Computed values

According to r²SCAN+D3(BJ)-ATM, a substitutional As impurity at the Bi site (site 2 of 2) in Bi₂SbSe₃ in P3̄m1, #164 (1 in every 12 substituted) has a substitution energy E_sub of 0.91 eV.

At the r²SCAN level, Al substituting for Ga (2-fold site) in CoGa5 in I4/mcm (1 in 20) shows a substitution energy E_sub of -0.23 eV.

According to PBEsol+D3(BJ), a substitutional Br impurity at the I site in Cs₂CaCl₂I₂ in I4/mmm, #139 (1 in every 10 substituted) (remark: doubtful: it includes the strain energy of another functional's geometry) has a substitution energy E_sub of -0.33 eV.

According to PBEsol, a substitutional Ag impurity at the Si site in chalcopyrite cadmium silicon arsenide (1 in every 8 substituted) has a substitution energy E_sub of 2.13 eV.

According to HSE06, a substitutional Al impurity at the Zn site (12-fold site) in Hf₃Zn₃N (hafnium zinc nitride) in Fd3̄m, #227 (1 in every 12 substituted) has a substitution energy E_sub of -0.41 eV.

At the r²SCAN+D3(BJ)-ATM level, a substitutional Cd impurity at the Ga site (site 1 of 4) in InGa₄NAs₄ in R3m, #160 (1 in every 16 substituted) (remark: doubtful: it includes the strain energy of another functional's geometry) shows a substitution energy E_sub of 1.42 eV.

According to OFR2, a substitutional Sc impurity at the Lu site in LuCo₃B₂ (lutetium cobalt boride) in P6/mmm, #191 (1 in every 6 substituted) (remark: doubtful: it includes the strain energy of another functional's geometry) has a substitution energy E_sub of -0.08 eV.

At the HSE06 level, a substitutional Zr impurity at the Nb site in intermetallic NbWCo₄ in P3̄m1, #164 (1 in every 6 substituted) (remark: doubtful: it includes the strain energy of another functional's geometry) shows a substitution energy E_sub of -0.27 eV.

At the r²SCAN level, a substitutional Cd impurity at the Zr site (15-fold site) in Mn5Si3-type Zr₅Si₃ (1 in every 20 substituted) shows a substitution energy E_sub of 2.02 eV.

According to PET-OMat-S (machine-learned potential), a substitutional Rb impurity at the K site (next to 4 K, 3 Mg and 4 Sn) in intermetallic K₄MgCdSn₂ in P6̄m2, #187 (1 in every 16 substituted) has a substitution energy E_sub of 0.14 eV.

At the SevenNet-0 (machine-learned potential) level, a substitutional S impurity at the B site in hafnium diboride in P3̄m1, #164 (1 in every 36 substituted) shows a substitution energy E_sub of 1.95 eV.

According to r²SCAN+D3(BJ)-ATM, a substitutional Ta impurity at the vanadium site in intermetallic VWSn in I4/mmm, #139 (1 in every 10 substituted) has a substitution energy E_sub of 0.34 eV.

At the SevenNet-l3i5 (machine-learned potential) level, a substitutional N impurity at the C site in RbCuC₂ (rubidium copper carbide) in P4₂/mmc, #131 (1 in every 16 substituted) shows a substitution energy E_sub of -2.04 eV.

At the PET-MAD-S 1.6 (machine-learned potential) level, a substitutional Sb impurity at the Si site in Hf₅Si₃ (hafnium silicide) in P6₃/mcm, #193 (1 in every 12 substituted) shows a substitution energy E_sub of 0.77 eV.

According to PBEsol, a substitutional Sc impurity at the Ta site in Ta₆GaSb (tantalum gallium antimonide) in Pm3̄, #200 (1 in every 24 substituted) has a substitution energy E_sub of 0.10 eV.

At the r²SCAN level, a substitutional Ge impurity at the Si site (site 2 of 3) in Y₂Ir₃AuSi₄ (yttrium iridium gold silicide) in C222, #21 (1 in every 12 substituted) (remark: doubtful: it includes the strain energy of another functional's geometry) shows a substitution energy E_sub of 0.67 eV.